DFT results

- Mg<sub>2</sub>WO<sub>5</sub> (Cmcm): r2SCAN0 computed E<sub>gap</sub> 4.92 eV
- TiCrSi<sub>4</sub>C<sub>6</sub> (Pmm2): DFT-LDA total magnetic moment per atom 0.00 μB/atom
- Nb<sub>5</sub>Ni (P4/mmm): HSE compression modulus 186 GPa
- 2H-SnS<sub>2</sub> (P-3m1), -4.5% biaxial strain in (0001), no Poisson relaxation: DFT-LDA energy relative to the unstrained structure 52.91 meV per atom, average in-plane stress (σ<sub>xx</sub> + σ<sub>yy</sub>)/2 (tensile > 0) -9.563 GPa